- Sn3Ge2Pb [I-4m2, #119]: mBEEF formation energy from the elements 0.09 eV/atom
- Sb4S4I3Cl [Cm]: r2SCAN+D3(BJ) (remark: without LO-TO splitting) ω_max(Γ) 272 cm⁻¹
- In2Ga5P7 [R3m]: PBEsol vt (polycrystal) 3.197 km s⁻¹, θD from elastic constants 380.0 K
- Mo2TaNbC4 [Pmm2], on the lattice of Ti2TaNbC4: HSE06 electronic density of states near the Fermi level (within about 0.2 eV) 0.393 states/eV per atom
- Li4NCl [R-3m, #166]: rev-vdW-DF2 electron band mass 0.40 m_e
- AlB2P3 [P3m1, #156], uniaxially strained by -1.5% along [0001]: TPSS calculated smallest direct gap 1.729 eV
- LuNi4Ge [F-43m, #216]: HSE06 calculated Eg 0.00 eV
- SrIrNiP2 [I-4m2]: HSE06 formation energy from the elements -0.81 eV/atom
- LaYGe2 [Amm2, #38]: r2SCAN (remark: doubtful: two programs disagree under PBEsol) average Ge-site bond length (2 nearest neighbors) 2.702 Å
- MgSnS2 [P3m1]: PBEsol (remark: without LO-TO splitting) ω_max(Γ) 327 cm⁻¹
- TaPt5 [C2/m, #12], biaxially strained by +1.5% in the (001) plane: r2SCAN (remark: without LO-TO splitting) ω_max(Γ) 176 cm⁻¹
- NiGaO3 [P63/mmc], +1% biaxial strain in the (11-20) plane: HSEsol net magnetic moment μ 0.20 Bohr magnetons per atom
- BaZrPb2O6 [P4mm, #99]: HSE06 calculated smallest direct gap 2.654 eV
- WMo3SSe7 [P3m1, #156], at p = 4.5 GPa: evGW0@r2SCAN calculated smallest direct gap 1.523 eV
- Al6P2As3Sb [Pmm2, #25]: PBEsol bulk elastic modulus 73 GPa
- Y2RuP [Amm2, #38]: PET-OMAD-S (machine-learned potential) lowest optical phonon frequency at Γ (imaginary shown as negative) 120.9 cm⁻¹